1. Pca2₁ ZrO2 with 6.25% Ti on the cation sites, clamped to the polar phase's (111) plane at -3% biaxial strain, in its own lowest orientation, one quasi-random Zr30Ti2O64 cell: r2SCAN+rVV10 (remark: not checked against measurements) energy relative to the polar o-phase (Pca2_1) film -0.8 meV per formula unit
2. gas-phase GeH2F fragmenting into GeH2 and atomic fluorine: ωB97M-V//ωB97X-D3(BJ) (remark: not checked against measurements) bond strength (BDE, 0 K) 4.15 eV
3. hydroxylated m-ZrO2(-111) at a bridging OH coverage of 4.5 nm⁻², surface Zr atom (bonded to 6 O, and to N of the adsorbate; 1.5 Å below the adsorbate-free surface's top heavy atom) beside the adsorbed product of the step O-Zr(C5H5)(NMe2)2* + H2O → O-Zr(C5H5)(NMe2)(OH)* + HNMe2 (earlier: ZrCp(NMe2)3 binds at O-H and loses NMe2 as HNMe2), coverage 0.75 per nm²: r2SCAN+rVV10 (remark: the product may have lower forms) length of the shortest zirconium–oxygen bond 2.08 Å, longest Zr-O bond distance 2.31 Å, Zr–N bond length to the adsorbate 2.48 Å
4. transfer of a single chlorine atom from adsorbed Al(CH3CH(CH2)CH3)Cl2 to the aluminum-terminated Al3Ta(110) surface leaving adsorbed Al(CH3CH(CH2)CH3)Cl: r2SCAN+rVV10//rev-vdW-DF2 (remark: the same calculation in rev-vdW-DF2 missed its lab check) transition-state energy relative to the adsorbed reactant 0.60 eV, transition-state energy relative to the gas-phase reactant -1.68 eV
5. 2×1-reconstructed (100) face of silicon with each row consisting of identically oriented OH–Si–Si–H dimers, band of the N-C stretch of CH3 bonded to N (mixed with the C-C stretch of CH3 bonded to C; the lower in wavenumber of 2 such; 3 modes per cell) at the reacting site after the step O-H* + Hf(NEtMe)4 → O-Hf(NEtMe)3* + HNEtMe, 1.2 nm² cell: rev-vdW-DF2 (remark: the product may have lower forms) intensity-weighted band center in the harmonic approximation 983 cm^-1
6. a-InGaZnO (In:Ga:Zn = 5:1:3), In atom (bonded to 5 O at 2.03 to 2.51 Å), defect-free, quenched sample 3: HSE06 on r2SCAN geometries (remark: such values missed their lab check, which had only other elements; a learned potential made the glass) ¹¹⁵In quadrupolar coupling constant C_Q -355 MHz
7. thermal ALD of NiAl on Al/Ni-terminated NiAl(110) from Ni(CH2CHCH2)Cp, then AlI3, then H2, doses: 10 Pa for 2 s then 100 Pa for 10 s then 100 Pa for 10 s, with 5 s purges: a mean-field microkinetic model on optB88-vdW//rev-vdW-DF2 (worse than guessing on published processes) (remark: this model missed its lab check; the model has no sink for the precursor's carbon, so any that stays limits growth; no growth of NiAl, with solid C favoured; that may be false, as this functional puts deposition too far uphill; not yet steady) net areal density of Al atoms added per cycle at 200 °C 0.021 atoms/nm², net areal density of Ni atoms added per cycle at 200 °C 0.11 atoms/nm²
8. gas-phase dissociation AlMe2(SiH3)⁻ → AlMe(SiH3) + CH3⁻: ωB97M-V//ωB97X-D3(BJ) (remark: not checked against measurements) fragmentation energy at 0 K 3.83 eV
9. aqueous conversion of [HfF2(H2O)6]²⁺ (dodecahedral, singlet) to [HfF2(H2O)5]²⁺ (capped trigonal prismatic, singlet), balanced by liquid water: PBE0-D3(BJ)/SMD//B3LYP-D4 with no outer waters (remark: not checked against measurements) standard Gibbs energy difference (products − reactants) at 25 °C -1.0 kJ/mol
10. adsorbate-free Rh(111), reaction OMe* → O* + CH3* (ligand's decomposition on a metal; following MeOH → OMe* + H), 0.99 nm² cell: r2SCAN+rVV10 (remark: r2SCAN+rVV10's magnetism here may be an artefact) Bader net atomic charge on the reacting C atom, transition state 0.05 e, Bader net atomic charge on the reacting O atom, transition state -0.79 e
11. reaction Ti(N(CH3)2)2(NH3)Cl* → Ti(N(CH3)2)2Cl* + NH3* on N/Ti-terminated TiN(100): rev-vdW-DF2 (remark: this method missed its lab check; no saddle was found on the path) proposed-path barrier height above the adsorbed initial state 0.32 eV
12. HNMe2 adsorbed on bare W(110), coverage 0.88 per nm², intact: r2SCAN+rVV10 substrate deformation energy E_def,sub 0.14 eV, ΔE_def of the adsorbate 0.04 eV, interaction energy of the strained adsorbate and surface in the distortion/interaction analysis -1.75 eV, E_ads,nl (nonlocal dispersion part of the adsorption energy) -0.37 eV
13. reaction 1/2 [IrCl3]2(g) + 1/2 (CH3)2NNH2(g) → Ir(s) + HCN(g) + 3 HCl(g): RPBE//rev-vdW-DF2 (remark: this method missed its lab check, putting depositions too far uphill) ΔE_el for the reaction -0.58 eV, Gibbs reaction energy at 200 °C, all gases at 1 bar each -2.97 eV, Gibbs reaction energy at 300 °C, all gases at 1 bar each -3.39 eV, Gibbs reaction energy at 400 °C, all gases at 1 bar each -3.81 eV
14. In2O3:H (Ia-3, 4.17% of O sites, [H] = 1.9×10²¹ cm⁻³), periodic array of neutral dopants, at the undoped r2SCAN lattice, no spin-orbit coupling: TASK on r2SCAN geometries (remark: not checked against measurements) Fermi-surface band velocity as a fraction of the undoped band's, corrected for folding by the dopant superlattice 0.83, spectral weight of the unfolded band at the Fermi surface 82 %, H contribution to the band at the Fermi level 0.9 %, projection of the pristine host band onto the atom the dopant replaces, at the Fermi surface 1.9 %
15. single platinum adatom on suspended monolayer PtS2 (1T polytype) without defects: r2SCAN+rVV10 (remark: this method missed its lab check) adsorption energy at the most stable site, relative to the isolated atom (positive = bound) 3.53 eV, transition-state energy relative to the isolated atom, for passage through the sheet -0.39 eV, most favorable site energy measured from bulk platinum 2.58 eV, ΔE_TS for passing through the sheet (ref. bulk Pt) 5.72 eV
16. a-InGaZnO4 at a low density of 4.75 g/cm³, O atom (bonded to 2 In and 1 Ga at 1.80 to 2.29 Å), defect-free, quenched sample 6: r2SCAN (remark: such values missed their lab check; a learned potential made the glass) ¹⁷O quadrupole coupling C_Q (eQV_zz/h) -5.04 MHz, EFG tensor asymmetry 0.68
17. gas-phase abstraction TS connecting the reactants TiF4 + SiH3 to the products TiF3 + SiH3F, doublet path: ωB97X-D3(BJ) magnitude of ν_imag 211 cm^-1, bond length d_Ti–Si of the additional bond between the two reacting species 2.74 Å, Ti-Si Mayer bond order (extra bond between the reactants) 0.49, q_Hirshfeld (first reactant fragment) -0.20 e, net spin population on the first reactant fragment 0.52
18. SiCl2 adsorbed on hydroxylated α-Al2O3(0001), with 15.3 bridging OH per nm², coverage 0.73 per nm², intact: r2SCAN+rVV10 (remark: not checked against measurements) adsorption energy (negative if bound) -1.66 eV
19. cation–anion codoped Pca2₁ Hf0.5Zr0.5O2 (La on 3.12% of cation sites, F on 1.56% of anion sites), stress-free, one quasi-random Zr16Hf15LaO63F cell: r2SCAN+rVV10 volume per cation site 33.92 Å^3, average polar distortion amplitude per anion, measured from the fluorite positions 0.284 Å
20. gas-phase reaction HfCp2Cl2 + Si(OH)2(OSiH3)2 → Hf(OSi(OH)(OSiH3)2)Cp2Cl + HCl, second reactant: a molecular model of a geminal silanol; surface modeled: silica: PBE0-D3(BJ)//ωB97X-D3(BJ) (remark: not checked against measurements) enthalpy change of the reaction at 298 K -0.9 kJ/mol
21. free pair of neutral vanadium and gallium atoms, lowest electronic state found, spin-unrestricted: scalar-relativistic r2SCAN ⟨S²⟩ value at R = 0.25 Å 2.00, ⟨S²⟩ value at R = 0.3 Å 2.01, ⟨S²⟩ value at R = 0.35 Å 2.01, ⟨S²⟩ value at R = 0.4 Å 2.01, ⟨S²⟩ value at R = 0.45 Å 2.01, ⟨S²⟩ value at R = 0.5 Å 2.01
22. HfSiO4 (space group I41/amd), Si-on-Hf antisite, charge +1, spin 1/2, about C1 symmetry, nucleus: Si with 5 O at 1.74 to 1.87 Å and 1 Si at 2.54 Å, part of the defect, 3.05 Å from the atom with the most spin: HSE06 (remark: a lower, rearranged state exists; the isotropic part lacks core polarization) A_iso(²⁹Si) 0.75 MHz, A_dip(²⁹Si) (A∥ = A_iso + 2A_dip) -0.39 MHz
23. anatase TiO2 co-doped with 1 Mg substituting for Ti and 2 interstitial H per 8 formula units, lowest arrangement found, stress-free, space group P1, the ideal anatase cell's axes a ≤ b, single domain at 0 K and fixed strain: r2SCAN+rVV10 with PBEsol's Born charges and ε∞ (remark: this method missed its lab check) average total (electronic + ionic) dielectric constant 49.8, ε_s along a 61.7, ε_b(0) 65.0, c-axis static κ 22.8
24. the gas-phase ion-pair formation e⁻ + MeCHO → HCO⁺ + CH3⁻ + e⁻, parent molecule: acetaldehyde: r2SCAN-D4//ωB97X-D3(BJ) (remark: not checked against measurements) thermodynamic threshold (T = 0 K) 11.90 eV
25. RuAl (space group Pm-3m), free-standing 0.95 nm diameter [100] nanowire, 16 atoms per repeat, as Al8Ru8: r2SCAN (remark: magnetic here, unlike the bulk, perhaps spuriously; functionals differ widely on its moments) max. site magnetic moment 0.85 Bohr magnetons, minimum atomic magnetic moment m_min (negative when opposite to the largest moment) -0.02 Bohr magnetons, sum of local magnetic moments per 16-atom cell 4.08 Bohr magnetons
26. a-HfO2 with an OH site density of 6.7 sites/nm², reaction O-H* + Hf(OtBu)4 → O-Hf(OtBu)3* + tBuOH (Hf(OtBu)4 = tetrakis(tert-butoxo)hafnium) at a full inhibitor layer of trimethoxy(propyl)silane (bound by Si(nPr)(OMe)3 + H* → SiC5H13O2* + CH4O; 2.5 per nm²), 1.19 nm² cell, gas at 10 Pa: transition-state theory on ωB97M-V//r2SCAN+rVV10 (remark: not checked against measurements; crowded by its periodic images; from a constrained structure, not a true saddle; one patch of a glass that a learned potential made; the final products' energy is unknown; with estimated vibrations) log10 of the net rate per site in s⁻¹ at 150 °C, ignoring competing reactions -45.8, log10 of the net rate per site in s⁻¹ at 250 °C, ignoring competing reactions -38.6, log10 of the net rate per site in s⁻¹ at 350 °C, ignoring competing reactions -33.8
27. clean (111) surface of copper, reacted Ge(OMe)4 (split into C3H9GeO3 (on Cu) and CH3O (on Cu)), coverage 1.14 per nm²: r2SCAN on r2SCAN+rVV10 geometries (remark: other products may be lower) post-adsorption work function φ 3.94 eV
28. gaseous imidazole: ωB97X-D3(BJ) internuclear distance of the C–H bond 1.080 Å, C–C bond distance 1.365 Å, minimum C-N bond length 1.308 Å, longest C-N bond 1.378 Å, internuclear distance of the N–H bond 1.005 Å
29. ZrCp(NMe2)3 adsorbed on dried amorphous SiO2, with strained, exposed Si and 1.4 free OH per nm², coverage 0.69 per nm², intact: r2SCAN+rVV10 (remark: partly dissociated, with a bond stretched by over 18%; one small patch, and a learned potential made the glass; the surface is metastable, as it has a lower form; at best metastable, as a reacted form is lower in r2SCAN+rVV10) Bader charge on the adsorbate (net, positive for electron loss) 0.02 e, vacuum-level change caused by the adsorbate -1.59 eV
30. gas-phase reaction [InH2(OH)]2 → 2 InH2(OH): CCSD(T)//PBE0-D3(BJ) (remark: not checked against measurements) dissociation enthalpy ΔH at 298 K 203.5 kJ/mol
31. Cu2O(100) with 5.6 bridging OH per 100 Å² (model for the native oxide on copper), (ethylcyclopentadienyl)(pyrrolyl)ruthenium adsorbed, 1.43 nm² cell, gas at 10 Pa: transition-state theory on optB88-vdW//r2SCAN+rVV10 (remark: not checked against measurements) base-10 logarithm of the equilibrium fractional coverage of the intact adsorbate at 250 °C, without reactions -3.1
32. free pair of neutral fluorine and titanium atoms, lowest electronic state found, head-on collision, by centre-of-mass energy: scalar-relativistic Hartree-Fock (remark: not checked against measurements) r_min at 1 eV 1.385 Å, r_min at 3 eV 1.326 Å, r_min at 10 eV 1.194 Å, r_min at 30 eV 1.003 Å, r_min at 100 eV 0.761 Å, r_min at 300 eV 0.572 Å